First-principles data

formula	symmetry	functional	result
ZrBeAl2	P4/mmm	a learned potential, on a structure that the potential relaxed and DFT didn't	volume by a learned potential, on a structure that it relaxed and DFT didn't 15.44 Å³ per atom; formation energy by a learned potential, on a structure that it relaxed and DFT didn't -0.386 eV per atom; energy above rivals by a learned potential, on a structure that it relaxed and DFT didn't 74 meV per atom
ZnBeTe2	P-4m2	r2SCAN+rVV10	bulk modulus 56 GPa
CaFeO2	P4/mmm	PBE	density 4.46 g/cm³; energy above competing phases 61 meV/atom; cohesive energy 5.25 eV/atom; states at Fermi level 0.49 per eV per atom
LuHf2TaO8	P1	r²SCAN	density 10.00 g/cm³; energy above competing phases 30 meV/atom; cohesive energy 7.61 eV/atom